DFT results

PBEsol run on rhombohedral AgTlO₂ in R-3m finished: electronic DOS in a window of about ±0.2 eV centered on the Fermi energy = 0.254 states/eV per atom, average Fermi velocity = 2.327 10⁵ m/s, Hill-averaged shear modulus GH = 19.40 GPa, Hill-averaged Young's modulus = 54.74 GPa, single-crystal elastic constant C11 = 122.2 GPa, single-crystal elastic constant C12 = 69.26 GPa
MACE-MPA-0 (machine-learned potential) run on rhombohedral MnCu₂TeO₆ in R3 (remark: without LO-TO splitting) finished: maximum zone-center phonon frequency (no LO-TO splitting) = 550 cm^-1
PBEsol run on cubic perovskite KTO (remark: doubtful) finished: directional harmonic mean hole mass ⟨1/mh*⟩⁻¹ = 1.452 m_0
r2SCAN+D3(BJ) run on monoclinic SnSiSSe₃ in P2₁/m, lattice parameters set to SnGeSSe₃ values finished: computed VBM–CBM gap = 0.85 eV